DFT results

According to r2SCAN, O diffusion along the Σ7 (321)[-111] symmetric tilt grain boundary in fcc Cu (remark: this method missed its lab check) has a ΔE for moving the solute from its most stable bulk Cu site to the segregation site (negative = downhill) of -0.91 eV.